{"formula": "BaSr2Nb3O9", "sg": "No. 123", "case": "biaxially strained by +1.6% in the (110) plane", "xc": "r²SCAN", "remark": "doubtful", "energy relative to the unstrained structure [meV atom⁻¹]": 6.081}
{"formula": "RuCo3Si4", "sg": "R3", "xc": "GGA-PBEsol", "lattice constant a [Å]": 6.320, "c-axis length [Å]": 7.798, "mass per unit volume [g/cm^3]": 7.207, "mean nearest-neighbour (NN) spacing [Å]": 2.307}
{"formula": "ordered Ga0.2Al0.8P", "sg": "No. 44", "xc": "DFT-LDA", "remark": "doubtful", "electron effective mass m* [mₑ]": 0.32}
{"formula": "ordered HgSe0.5Te0.5", "sg": "No. 156", "xc": "Stillinger-Weber (force field)", "mean atomic volume [Å³ per atom]": 31}